DFT results

PuZn$_{2}$ in Fd$\bar{3}$m / r2SCAN / DOS within ~0.4 eV of E$_{F}$ 1.238 states/eV per atom / spin polarization near the Fermi level 57.02 % / largest atomic spin magnetic moment 5.282 μ_B
AsNbP$_{2}$Ta$_{2}$, (010)-cut slab, film thickness ca. 15 Å, Miller–Bravais indices {10-10} in the hexagonal parent, V substitution at the outermost Ta positions / PBEsol / average nearest-neighbor distance 2.476 Å / out-of-plane distance between the outermost atoms 13.27 Å / minimum distance d$_{min}$ from a substitution site to any atom in the rest of the slab 2.329 Å